Relaxed structures from a DFT study of Rh(CH2CHCH2)(CO)2 adsorbed on Rh(211) precovered with 7.5 CO per nm²

They can include metastable forms and reference structures, such as a clean host or a free molecule. Learned potentials proposed many of the starting structures, and made any amorphous part.

A slab (C13H5O10Rh73), relaxed in rev-vdW-DF2 with the first 36 atoms held:
101
Lattice="10.4379 0 0 -2.0876 10.227 0 0 0 25" pbc="T T F"
Rh 9.394 0.852 6
Rh 7.307 2.557 6
Rh 5.219 4.261 6
Rh 3.131 5.966 6
Rh 1.044 7.67 6
Rh -1.044 9.375 6
Rh 3.479 0 6.778
Rh 1.392 1.704 6.778
Rh -0.696 3.409 6.778
Rh 7.654 5.114 6.778
Rh 5.567 6.818 6.778
Rh 3.479 8.523 6.778
Rh 5.915 0.852 7.556
Rh 3.827 2.557 7.556
Rh 1.74 4.261 7.556
Rh -0.348 5.966 7.556
Rh 8.002 7.67 7.556
Rh 5.915 9.375 7.556
Rh 0 0 8.334
Rh 8.35 1.704 8.334
Rh 6.263 3.409 8.334
Rh 4.175 5.114 8.334
Rh 2.088 6.818 8.334
Rh 0 8.523 8.334
Rh 2.436 0.852 9.112
Rh 0.348 2.557 9.112
Rh 8.698 4.261 9.112
Rh 6.611 5.966 9.112
Rh 4.523 7.67 9.112
Rh 2.436 9.375 9.112
Rh 6.959 0 9.89
Rh 4.871 1.704 9.89
Rh 2.783 3.409 9.89
Rh 0.696 5.114 9.89
Rh -1.392 6.818 9.89
Rh 6.959 8.523 9.89
Rh 9.405 0.845 10.632
Rh 7.3 2.554 10.639
Rh 5.217 4.264 10.625
Rh 3.128 5.965 10.639
Rh -1.044 9.372 10.649
Rh 1.042 7.667 10.654
Rh 1.386 1.698 11.422
Rh 9.726 3.4 11.41
Rh 7.66 5.095 11.43
Rh 5.559 6.809 11.406
Rh 3.46 8.505 11.419
Rh 1.38 10.212 11.428
Rh 5.9 0.838 12.215
Rh 3.834 2.556 12.19
Rh 1.727 4.274 12.182
Rh -0.359 5.96 12.22
Rh 8.016 7.677 12.188
Rh 5.894 9.39 12.197
Rh 8.324 1.695 12.947
Rh 4.169 5.063 12.948
Rh 6.256 3.425 12.967
Rh 2.081 6.764 13.078
Rh -0.017 8.507 13.068
Rh 8.302 10.223 13.088
Rh 0.282 2.576 13.755
Rh 6.567 5.922 13.766
Rh 4.535 7.607 13.812
Rh 2.454 9.345 13.826
Rh 2.415 0.856 13.864
Rh 8.646 4.276 13.891
Rh 2.731 3.461 14.498
Rh 6.964 8.46 14.468
Rh 4.871 1.765 14.579
Rh 0.669 5.111 14.595
Rh -1.371 6.841 14.592
Rh 4.895 10.189 14.562
C 0.407 0.887 14.866
C 2.825 7.545 14.905
C 0.655 9.32 14.89
Rh 7.404 2.429 15.297
C 5.489 6.581 15.314
C 3.149 1.852 15.713
C 8.136 4.135 15.933
O 0.216 0.736 16.027
C 5.627 2.931 16.041
O 2.61 7.287 16.041
C 8.113 7.907 16.021
O 0.444 9.067 16.027
C 1.946 4.389 16.07
C -0.096 6.273 16.078
O 5.351 6.375 16.463
C 4.463 9.765 16.652
H 6.602 10.031 16.692
C 7.729 0.313 16.799
O 2.956 1.551 16.836
H 4.542 8.683 16.77
O 5.221 3.568 16.935
O 8.191 4.779 16.907
H 3.499 10.188 16.956
O 2.069 4.454 17.225
O 0.06 6.462 17.213
O 8.06 8.083 17.175
C 7.805 1.666 17.271
H 8.804 2.01 17.553
H 7.008 2.022 17.93

A slab (C13H5O10Rh73), relaxed in rev-vdW-DF2 with the first 36 atoms held:
101
Lattice="10.4379 0 0 -2.0876 10.227 0 0 0 25" pbc="T T F"
Rh 9.394 0.852 6
Rh 7.307 2.557 6
Rh 5.219 4.261 6
Rh 3.131 5.966 6
Rh 1.044 7.67 6
Rh -1.044 9.375 6
Rh 3.479 0 6.778
Rh 1.392 1.704 6.778
Rh -0.696 3.409 6.778
Rh 7.654 5.114 6.778
Rh 5.567 6.818 6.778
Rh 3.479 8.523 6.778
Rh 5.915 0.852 7.556
Rh 3.827 2.557 7.556
Rh 1.74 4.261 7.556
Rh -0.348 5.966 7.556
Rh 8.002 7.67 7.556
Rh 5.915 9.375 7.556
Rh 0 0 8.334
Rh 8.35 1.704 8.334
Rh 6.263 3.409 8.334
Rh 4.175 5.114 8.334
Rh 2.088 6.818 8.334
Rh 0 8.523 8.334
Rh 2.436 0.852 9.112
Rh 0.348 2.557 9.112
Rh 8.698 4.261 9.112
Rh 6.611 5.966 9.112
Rh 4.523 7.67 9.112
Rh 2.436 9.375 9.112
Rh 6.959 0 9.89
Rh 4.871 1.704 9.89
Rh 2.783 3.409 9.89
Rh 0.696 5.114 9.89
Rh -1.392 6.818 9.89
Rh 6.959 8.523 9.89
Rh 7.308 2.553 10.625
Rh 5.214 4.249 10.646
Rh 3.125 5.976 10.619
Rh 1.039 7.678 10.635
Rh -1.042 9.367 10.639
Rh 9.391 0.843 10.656
Rh 1.39 1.697 11.432
Rh 9.735 3.401 11.43
Rh 7.644 5.083 11.432
Rh 5.563 6.806 11.419
Rh 3.469 8.518 11.417
Rh 1.371 10.214 11.44
Rh 5.894 0.836 12.199
Rh 3.832 2.529 12.24
Rh 1.763 4.28 12.179
Rh -0.373 5.963 12.188
Rh 8.009 7.657 12.178
Rh 5.899 9.382 12.203
Rh 6.257 3.393 12.989
Rh 4.174 5.127 12.973
Rh 2.086 6.788 12.962
Rh -0.016 8.51 12.963
Rh 8.33 1.678 13.062
Rh 8.334 10.22 13.075
Rh 6.589 5.933 13.719
Rh 0.356 2.571 13.79
Rh 4.479 7.614 13.754
Rh 2.376 9.294 13.839
Rh 2.442 0.815 13.871
Rh 8.611 4.236 13.879
Rh 0.635 5.156 14.496
Rh 6.94 8.423 14.491
Rh 4.799 10.177 14.505
C 9.629 1.133 14.647
Rh 4.932 1.726 14.573
Rh 2.783 3.486 14.551
Rh -1.364 6.891 14.586
Rh 5.273 4.299 15.419
C 2.025 8.643 15.525
C 2.061 0.513 15.646
C 1.014 3.452 15.645
C 8.404 3.739 15.636
C 5.21 8.445 15.586
O 9.361 0.85 15.78
C 3.443 4.853 15.895
C 8.253 8.091 15.993
C -0.184 6.138 16.057
C 5.929 0.938 16.476
C 6.207 5.524 16.501
O 1.838 8.323 16.616
H 6.971 1.235 16.666
O 8.4 3.427 16.748
O 2.979 5.586 16.689
O 4.894 8.159 16.695
O 1.87 0.364 16.772
C 4.941 1.925 16.794
O 0.84 3.158 16.777
H 3.587 10.153 16.789
H 3.928 1.583 17.025
O 8.403 8.447 17.093
O -0.091 6.154 17.22
C 5.301 3.234 17.294
O 6.705 6.06 17.39
H 6.316 3.313 17.689
H 4.558 3.703 17.947

A slab (C13H5O10Rh73), relaxed in rev-vdW-DF2 with the first 36 atoms held:
101
Lattice="10.4379 0 0 -2.0876 10.227 0 0 0 25" pbc="T T F"
Rh 9.394 0.852 6
Rh 7.307 2.557 6
Rh 5.219 4.261 6
Rh 3.131 5.966 6
Rh 1.044 7.67 6
Rh -1.044 9.375 6
Rh 3.479 0 6.778
Rh 1.392 1.704 6.778
Rh -0.696 3.409 6.778
Rh 7.654 5.114 6.778
Rh 5.567 6.818 6.778
Rh 3.479 8.523 6.778
Rh 5.915 0.852 7.556
Rh 3.827 2.557 7.556
Rh 1.74 4.261 7.556
Rh -0.348 5.966 7.556
Rh 8.002 7.67 7.556
Rh 5.915 9.375 7.556
Rh 0 0 8.334
Rh 8.35 1.704 8.334
Rh 6.263 3.409 8.334
Rh 4.175 5.114 8.334
Rh 2.088 6.818 8.334
Rh 0 8.523 8.334
Rh 2.436 0.852 9.112
Rh 0.348 2.557 9.112
Rh 8.698 4.261 9.112
Rh 6.611 5.966 9.112
Rh 4.523 7.67 9.112
Rh 2.436 9.375 9.112
Rh 6.959 0 9.89
Rh 4.871 1.704 9.89
Rh 2.783 3.409 9.89
Rh 0.696 5.114 9.89
Rh -1.392 6.818 9.89
Rh 6.959 8.523 9.89
Rh 9.399 0.843 10.626
Rh 7.298 2.547 10.648
Rh 5.216 4.263 10.643
Rh 3.131 5.966 10.63
Rh 1.048 7.662 10.641
Rh -1.045 9.363 10.646
Rh 1.39 1.7 11.403
Rh 9.723 3.394 11.408
Rh 7.652 5.107 11.432
Rh 5.56 6.808 11.426
Rh 3.462 8.507 11.436
Rh 1.391 10.222 11.414
Rh 5.904 0.857 12.206
Rh 3.844 2.562 12.2
Rh 1.729 4.264 12.183
Rh -0.35 5.943 12.194
Rh 8 7.69 12.219
Rh 5.885 9.355 12.203
Rh 8.34 1.688 12.959
Rh 6.283 3.419 13.018
Rh 4.19 5.086 12.968
Rh 2.097 6.786 12.96
Rh 0.005 8.489 13.044
Rh 8.306 10.21 13.033
Rh 0.323 2.551 13.736
Rh 2.411 0.836 13.796
Rh 6.6 5.929 13.762
Rh 4.472 7.572 13.848
Rh 2.444 9.349 13.831
Rh 8.731 4.205 13.885
Rh 2.732 3.453 14.519
Rh -1.371 6.765 14.509
Rh 6.931 8.491 14.52
Rh 4.822 1.775 14.647
Rh 0.762 5.212 14.582
Rh 4.927 10.174 14.578
C 0.559 0.832 14.81
C 0.642 9.211 14.844
Rh 7.356 2.439 15.349
C 7.378 6.796 15.63
C 4.083 7.141 15.6
C 3.16 10.145 15.65
C 5.636 3.271 15.824
C 3.188 2.035 15.878
C 8.84 3.646 15.851
O 0.385 0.59 15.962
C 2.002 4.541 16.049
C -0.132 6.345 16.05
O 0.396 9.009 15.982
H 6.871 9.331 16.447
O 5.248 4.123 16.532
C 5.882 9.854 16.484
O 7.053 6.485 16.727
O 3.88 6.943 16.715
O 9.468 3.85 16.824
O 2.921 9.864 16.775
C 8.175 1.007 16.935
H 9.21 1.338 17.001
O 2.896 1.708 16.963
H 5.167 9.263 17.063
O 2.165 4.652 17.198
O -0.039 6.564 17.187
C 7.198 1.842 17.498
H 6.193 1.469 17.7
H 7.518 2.705 18.083

A slab (C13H5O10Rh73), relaxed in rev-vdW-DF2 with the first 36 atoms held:
101
Lattice="10.4379 0 0 -2.0876 10.227 0 0 0 25" pbc="T T F"
Rh 9.394 0.852 6
Rh 7.307 2.557 6
Rh 5.219 4.261 6
Rh 3.131 5.966 6
Rh 1.044 7.67 6
Rh -1.044 9.375 6
Rh 3.479 0 6.778
Rh 1.392 1.704 6.778
Rh -0.696 3.409 6.778
Rh 7.654 5.114 6.778
Rh 5.567 6.818 6.778
Rh 3.479 8.523 6.778
Rh 5.915 0.852 7.556
Rh 3.827 2.557 7.556
Rh 1.74 4.261 7.556
Rh -0.348 5.966 7.556
Rh 8.002 7.67 7.556
Rh 5.915 9.375 7.556
Rh 0 0 8.334
Rh 8.35 1.704 8.334
Rh 6.263 3.409 8.334
Rh 4.175 5.114 8.334
Rh 2.088 6.818 8.334
Rh 0 8.523 8.334
Rh 2.436 0.852 9.112
Rh 0.348 2.557 9.112
Rh 8.698 4.261 9.112
Rh 6.611 5.966 9.112
Rh 4.523 7.67 9.112
Rh 2.436 9.375 9.112
Rh 6.959 0 9.89
Rh 4.871 1.704 9.89
Rh 2.783 3.409 9.89
Rh 0.696 5.114 9.89
Rh -1.392 6.818 9.89
Rh 6.959 8.523 9.89
Rh 9.393 0.853 10.64
Rh 5.217 4.26 10.641
Rh 3.143 5.961 10.63
Rh 1.044 7.665 10.648
Rh -1.046 9.374 10.629
Rh 7.305 2.551 10.657
Rh 1.384 1.694 11.407
Rh 9.723 3.392 11.419
Rh 7.644 5.099 11.424
Rh 5.559 6.804 11.432
Rh 3.471 8.511 11.443
Rh 1.4 10.208 11.43
Rh 5.906 0.842 12.226
Rh 3.845 2.555 12.179
Rh 1.713 4.277 12.191
Rh -0.362 5.955 12.213
Rh 8.013 7.678 12.18
Rh 5.884 9.381 12.189
Rh 4.144 5.108 12.971
Rh 2.07 6.796 12.969
Rh -0.002 8.543 12.971
Rh 8.342 10.178 12.951
Rh 8.346 1.65 13.083
Rh 6.234 3.404 13.076
Rh 2.401 0.824 13.767
Rh 0.364 2.503 13.81
Rh 8.717 4.234 13.814
Rh 6.608 5.973 13.813
Rh 4.438 7.602 13.87
Rh 2.377 9.396 13.901
Rh 2.817 3.395 14.441
Rh 6.894 8.563 14.485
Rh 6.944 0.013 14.603
Rh 4.887 1.739 14.595
Rh 0.722 5.085 14.553
Rh -1.395 6.879 14.559
C 9.087 2.47 14.912
C 6.842 4.241 14.866
C 1.332 1.502 15.313
Rh 1.121 7.554 15.33
C 4.292 6.946 15.584
C 7.332 6.954 15.689
C 1.844 9.282 15.932
C 3.977 2.934 15.993
O 6.657 4.017 16.014
C -0.675 8.121 15.965
C 6.172 1.173 16.076
O 8.871 2.233 16.051
C 6.182 9.569 16.052
O 1.218 1.331 16.47
C 0.318 4.652 16.628
O 4.296 6.565 16.675
H 0.497 3.583 16.757
H 2.419 5.114 16.784
O 7.154 6.653 16.816
O -1.103 8.802 16.817
H -0.687 4.98 16.917
C 1.413 5.533 16.856
O 1.891 9.944 16.895
O 3.98 3.17 17.138
O 6.323 1.37 17.212
O 6.348 9.66 17.201
C 1.31 6.86 17.375
H 2.219 7.297 17.792
H 0.401 7.124 17.919

A slab (C13H5O10Rh73), relaxed in rev-vdW-DF2 with the first 36 atoms held:
101
Lattice="10.4379 0 0 -2.0876 10.227 0 0 0 25" pbc="T T F"
Rh 9.394 0.852 6
Rh 7.307 2.557 6
Rh 5.219 4.261 6
Rh 3.131 5.966 6
Rh 1.044 7.67 6
Rh -1.044 9.375 6
Rh 3.479 0 6.778
Rh 1.392 1.704 6.778
Rh -0.696 3.409 6.778
Rh 7.654 5.114 6.778
Rh 5.567 6.818 6.778
Rh 3.479 8.523 6.778
Rh 5.915 0.852 7.556
Rh 3.827 2.557 7.556
Rh 1.74 4.261 7.556
Rh -0.348 5.966 7.556
Rh 8.002 7.67 7.556
Rh 5.915 9.375 7.556
Rh 0 0 8.334
Rh 8.35 1.704 8.334
Rh 6.263 3.409 8.334
Rh 4.175 5.114 8.334
Rh 2.088 6.818 8.334
Rh 0 8.523 8.334
Rh 2.436 0.852 9.112
Rh 0.348 2.557 9.112
Rh 8.698 4.261 9.112
Rh 6.611 5.966 9.112
Rh 4.523 7.67 9.112
Rh 2.436 9.375 9.112
Rh 6.959 0 9.89
Rh 4.871 1.704 9.89
Rh 2.783 3.409 9.89
Rh 0.696 5.114 9.89
Rh -1.392 6.818 9.89
Rh 6.959 8.523 9.89
Rh 9.391 0.852 10.639
Rh 5.219 4.258 10.649
Rh 3.142 5.959 10.632
Rh 1.037 7.668 10.639
Rh -1.046 9.378 10.625
Rh 7.305 2.554 10.655
Rh 1.384 1.695 11.406
Rh 9.722 3.391 11.42
Rh 7.643 5.098 11.428
Rh 5.561 6.811 11.422
Rh 3.463 8.514 11.41
Rh 1.397 10.209 11.43
Rh 5.904 0.846 12.22
Rh 3.841 2.563 12.188
Rh 1.719 4.277 12.198
Rh -0.363 5.951 12.215
Rh 8.009 7.67 12.189
Rh 5.902 9.388 12.182
Rh 2.061 6.808 12.947
Rh 8.344 10.176 12.948
Rh -0.007 8.538 12.967
Rh 8.344 1.651 13.079
Rh 6.245 3.393 13.067
Rh 4.126 5.109 13.089
Rh 2.392 0.808 13.766
Rh 0.36 2.494 13.813
Rh 8.717 4.232 13.825
Rh 4.457 7.689 13.756
Rh 6.59 5.969 13.863
Rh 2.383 9.389 13.891
Rh 2.788 3.345 14.466
Rh 6.906 8.574 14.498
Rh 4.892 1.727 14.592
Rh 0.72 5.077 14.561
Rh -1.392 6.878 14.578
Rh 4.844 10.224 14.594
C 9.088 2.431 14.906
C 6.916 4.206 14.889
C 4.579 6.001 14.866
C 1.312 1.463 15.313
Rh 1.14 7.545 15.297
C 7.322 6.963 15.711
C 1.869 9.25 15.934
O 8.873 2.175 16.042
C 3.935 2.791 16.022
O 6.705 3.953 16.026
O 4.393 5.85 16.029
C -0.636 8.04 16.045
C 6.167 1.159 16.078
C 6.119 9.5 16.07
O 1.174 1.256 16.462
C 0.294 4.653 16.652
H 2.433 4.916 16.689
H 0.373 3.571 16.769
C 1.473 5.426 16.798
O 7.13 6.662 16.834
O -1.042 8.673 16.942
O 1.924 9.894 16.908
H -0.668 5.075 16.962
O 6.323 1.348 17.213
O 3.881 2.965 17.175
O 6.239 9.563 17.226
C 1.554 6.78 17.267
H 2.555 7.123 17.544
H 0.762 7.139 17.931

A slab (C13H5O10Rh73, net moment 0.2 μB), relaxed in rev-vdW-DF2 with the first 36 atoms held:
101
Lattice="10.4379 0 0 -2.0876 10.227 0 0 0 32.5" pbc="T T F"
Rh 9.394 0.852 6
Rh 7.307 2.557 6
Rh 5.219 4.261 6
Rh 3.131 5.966 6
Rh 1.044 7.67 6
Rh -1.044 9.375 6
Rh 3.479 0 6.778
Rh 1.392 1.704 6.778
Rh -0.696 3.409 6.778
Rh 7.654 5.114 6.778
Rh 5.567 6.818 6.778
Rh 3.479 8.523 6.778
Rh 5.915 0.852 7.556
Rh 3.827 2.557 7.556
Rh 1.74 4.261 7.556
Rh -0.348 5.966 7.556
Rh 8.002 7.67 7.556
Rh 5.915 9.375 7.556
Rh 0 0 8.334
Rh 8.35 1.704 8.334
Rh 6.263 3.409 8.334
Rh 4.175 5.114 8.334
Rh 2.088 6.818 8.334
Rh 0 8.523 8.334
Rh 2.436 0.852 9.112
Rh 0.348 2.557 9.112
Rh 8.698 4.261 9.112
Rh 6.611 5.966 9.112
Rh 4.523 7.67 9.112
Rh 2.436 9.375 9.112
Rh 6.959 0 9.89
Rh 4.871 1.704 9.89
Rh 2.783 3.409 9.89
Rh 0.696 5.114 9.89
Rh -1.392 6.818 9.89
Rh 6.959 8.523 9.89
Rh 9.385 0.84 10.645
Rh 5.209 4.25 10.646
Rh 3.13 5.959 10.643
Rh 1.032 7.656 10.642
Rh -1.05 9.373 10.642
Rh 7.296 2.544 10.654
Rh 1.375 1.697 11.431
Rh 9.731 3.396 11.432
Rh 7.645 5.1 11.432
Rh 5.563 6.801 11.431
Rh 3.476 8.504 11.414
Rh 1.374 10.22 11.414
Rh 5.916 0.854 12.192
Rh 3.824 2.562 12.207
Rh 1.733 4.256 12.196
Rh -0.346 5.967 12.209
Rh 7.998 7.662 12.194
Rh 5.921 9.373 12.208
Rh 8.343 1.7 12.991
Rh 6.26 3.4 12.991
Rh 4.163 5.114 12.991
Rh 2.083 6.828 13.003
Rh 0.011 8.52 13.001
Rh -2.085 10.215 12.989
Rh 2.423 0.806 13.699
Rh 8.676 4.233 13.697
Rh 4.48 7.649 13.7
Rh 2.425 9.362 13.693
Rh 0.307 2.503 13.865
Rh 6.568 5.916 13.863
Rh 2.798 3.433 14.548
Rh 6.98 8.541 14.544
Rh 6.946 0.003 14.551
Rh 4.875 1.694 14.553
Rh 0.726 5.141 14.554
Rh -1.37 6.853 14.552
C -0.057 2.092 15.628
C 6.216 5.47 15.62
C 6.431 1.485 15.836
C 2.298 4.931 15.821
C 8.576 8.387 15.788
C 3.717 2.428 16.042
C 5.812 9.241 16.039
C -0.385 5.923 16.052
O -0.27 1.857 16.735
O 6.009 5.205 16.722
O -1.425 8.933 16.726
O 6.851 2 16.799
O 2.719 5.435 16.791
O 3.593 2.295 17.2
O -0.466 5.825 17.217
O 5.702 9.091 17.194
H 2.478 4.027 19.535
H 0.653 5.648 19.977
C 1.701 3.781 20.258
H 1.583 2.715 20.483
C 0.626 4.668 20.462
C -0.281 4.454 21.521
H -0.544 3.433 21.817
H -1.02 5.218 21.761
Rh 1.76 4.517 22.338
C 3.625 4.335 22.583
O 4.763 4.227 22.715
C 1.322 5.108 24.077
O 1.058 5.475 25.135

A slab (C8O8Rh72), relaxed in rev-vdW-DF2 with the first 36 atoms held:
88
Lattice="10.4379 0 0 -2.0876 10.227 0 0 0 25" pbc="T T F"
Rh 9.394 0.852 6
Rh 7.307 2.557 6
Rh 5.219 4.261 6
Rh 3.131 5.966 6
Rh 1.044 7.67 6
Rh -1.044 9.375 6
Rh 3.479 0 6.778
Rh 1.392 1.704 6.778
Rh -0.696 3.409 6.778
Rh 7.654 5.114 6.778
Rh 5.567 6.818 6.778
Rh 3.479 8.523 6.778
Rh 5.915 0.852 7.556
Rh 3.827 2.557 7.556
Rh 1.74 4.261 7.556
Rh -0.348 5.966 7.556
Rh 8.002 7.67 7.556
Rh 5.915 9.375 7.556
Rh 0 0 8.334
Rh 8.35 1.704 8.334
Rh 6.263 3.409 8.334
Rh 4.175 5.114 8.334
Rh 2.088 6.818 8.334
Rh 0 8.523 8.334
Rh 2.436 0.852 9.112
Rh 0.348 2.557 9.112
Rh 8.698 4.261 9.112
Rh 6.611 5.966 9.112
Rh 4.523 7.67 9.112
Rh 2.436 9.375 9.112
Rh 6.959 0 9.89
Rh 4.871 1.704 9.89
Rh 2.783 3.409 9.89
Rh 0.696 5.114 9.89
Rh -1.392 6.818 9.89
Rh 6.959 8.523 9.89
Rh 9.391 0.85 10.648
Rh 7.302 2.558 10.637
Rh 5.214 4.262 10.64
Rh 3.13 5.961 10.642
Rh 1.039 7.662 10.655
Rh -1.045 9.367 10.66
Rh 1.383 1.691 11.415
Rh 9.736 3.405 11.395
Rh 7.649 5.099 11.406
Rh 5.551 6.804 11.428
Rh 3.464 8.498 11.432
Rh 1.375 10.213 11.429
Rh 5.923 0.856 12.161
Rh 3.817 2.551 12.19
Rh 1.747 4.26 12.19
Rh -0.351 5.976 12.208
Rh 8.011 7.673 12.196
Rh 5.917 9.375 12.171
Rh 8.322 1.721 13.008
Rh 6.254 3.406 13.002
Rh 4.154 5.1 12.987
Rh 2.078 6.781 12.963
Rh 0.008 8.48 13.087
Rh 8.307 10.221 13.087
Rh 0.313 2.569 13.743
Rh 8.656 4.221 13.691
Rh 6.567 5.913 13.765
Rh 2.456 9.358 13.832
Rh 2.41 0.833 13.857
Rh 4.488 7.619 13.927
Rh 4.868 10.224 14.422
Rh 4.868 1.755 14.464
Rh 0.681 5.086 14.537
Rh 6.977 8.479 14.485
Rh 2.817 3.483 14.589
Rh 8.987 6.752 14.595
C 0.547 0.878 14.879
C 0.733 9.24 14.921
C 5.278 6.329 15.265
C 3.698 8.821 15.48
C 2.109 4.822 15.949
O 0.281 0.711 16.022
C 4.172 2.889 15.966
C -0.653 5.551 16.005
C 8.086 7.825 16.043
O 0.487 8.954 16.043
O 5.173 6.001 16.385
O 3.541 8.698 16.64
O 2.369 5.252 17
O 4.483 3.013 17.085
O -0.861 5.215 17.104
O 8.038 8.004 17.194
